Formula & System & Theory & Isotropic ¹⁷O hyperfine coupling a [MHz] & Axial ¹⁷O hyperfine coupling b (A∥ = a + 2b) [MHz] & Quadrupole coupling eQVzz/h of ¹⁷O [MHz] & Net spin on the atom (in its Voronoi cell) [electrons] \\
\hline
low quartz (silica) & Pt dopant on a Si site, charge 0, spin 1, about C2 symmetry, nucleus: O with 1 Si at 1.63 Å and 1 Pt at 1.89 Å, 1.89 Å from the atom with the most spin, mean of 2 alike & DD-PBE0 on HSE06 geometries & -11.4 & -19.0 & -6.59 & 0.216 \\